{"compound": "Ca1 Mg3(10-11)", "space_group": "P6₃/mmc", "system": "3.9 Å slab", "method": "DFT-r2SCAN", "calculated band gap [eV]": 0.00}
{"compound": "6R-TaS2", "space_group": "R3m", "system": "Mn substituting for Ta (site 1 of 2), 1 in 8", "method": "DFT-PBEsol", "electronic DOS in a window of about ±0.4 eV centered on the Fermi energy [states/eV per atom]": 0.542, "largest single-site spin moment (m_max) [μ_B]": 3.502}
{"compound": "Ga4 La1 Ti2", "system": "(100) thin film, ca. 14 Å thick, in the ordered crystal's own setting, outermost Ga sites occupied by Zn", "method": "HISS", "electron work function [eV]": 4.41}
{"compound": "Fe1 Ni2 O6 Rh1", "space_group": "R3", "system": "neutral antisite nickel on the rhodium sublattice, 40-atom cell, chemical potentials of the pure elements", "method": "DFT-r2SCAN", "defect formation enthalpy ΔHf [eV]": 0.07}